Within GGA-PBEsol, the (010) surface of RuSn4 [Ccce] (11.8 Å film) is found to have a surface energy of 0.72 J/m2.